Calculated properties

Crystal  Symmetry  Functional  Phonon free energy F$_{ph}$(50 K) [meV/atom]  Phonon free energy F$_{ph}$(100 K) [meV/atom]  Phonon free energy F$_{ph}$(200 K) [meV/atom]  Phonon free energy F$_{ph}$(298 K) [meV/atom]  Phonon free energy F$_{ph}$(600 K) [meV/atom]  Phonon free energy F$_{ph}$(1000 K) [meV/atom]
tetragonal Cu$_2$PrSi$_2$  I4/mmm  DFT-r2SCAN  37  34  19  -8  -129  -349